Ni3CoFe (100) surface (I4mm), 7.4 Å film; HSE06 hybrid DFT (remark: doubtful: the cells may be in different spin or electronic states, so their differences needn't come from the stated change); electronic DOS in a window of about ±0.2 eV centered on the Fermi energy: 0.271 states/eV per atom; spin polarization around the Fermi energy: -19.05 %
Zr2Si (10-10) surface (P-62m), 19.0 Å film; rMS-RPBEl; electronic DOS in a window of about ±0.2 eV centered on the Fermi energy: 0.814 states/eV per atom